When a two-dimensional structure of Bi3P4 (constrained to the Bi3Se4 lattice) is calculated with DFT-LDA, the work function is 5.70 eV.

We ran DFT (PBEsol) on a two-dimensional structure of PtSTe (remark: doubtful) and found that its work function is 4.10 eV.

We ran DFT (PBEsol) on a two-dimensional structure of NiPS3 (remark: not the ground state) and found that its work function is 5.17 eV.

When a two-dimensional structure of MoReSe4 is calculated with DFT-LDA, the work function is 4.55 eV.

We ran revPBE+D3(BJ)+U on a two-dimensional structure of CuSnO2 (uniaxially strained in-plane by +2.4%, normal to a shortest lattice vector) (remark: doubtful) and found that its work function is 5.13 eV.

We ran DFT (PBEsol) on a two-dimensional structure of WVS2Se2 and found that its work function is 5.59 eV.

When a two-dimensional structure of Ge3S2Te3Se is calculated with HSE06 hybrid DFT (remark: doubtful: this k-mesh is coarse for a metal), the work function is 5.00 eV.

We ran DFT (PBEsol) on a two-dimensional structure of Zn2SeTe and found that its work function is 4.68 eV.